Within r²SCAN+rVV10, glassy La<sub>0.51</sub>Al<sub>0.34</sub>Zr<sub>0.15</sub>O<sub>1.225</sub>N<sub>0.233</sub> (remark: a learned potential made the glass; this method failed its lab check; its conductivities tend to be low) is found to have a κ<sub>AF</sub>(600 K) of 0.852 W/(m K). glassy (ZnO)<sub>0.547</sub>(SiO<sub>2</sub>)<sub>0.335</sub>(In<sub>2</sub>O<sub>3</sub>)<sub>0.117</sub> was studied in r²SCAN+rVV10 (remark: a learned potential made the glass), where its high-frequency relative permittivity (ε<sub>∞</sub>) equals 3.40 and its static dielectric constant ε<sub>0</sub> equals 10.9. glassy (In<sub>2</sub>O<sub>3</sub>)<sub>0.538</sub>(SnO<sub>2</sub>)<sub>0.462</sub> was studied in r²SCAN+rVV10 (remark: a learned potential made the glass), where its density d equals 6.72 g/cm^3. Within r²SCAN with HSE06's shift, glassy In<sub>10</sub>Ge<sub>21</sub>Sb<sub>29</sub>Se<sub>40</sub> (remark: a learned potential made the glass) is found to have a n at 1550 nm of 4.458.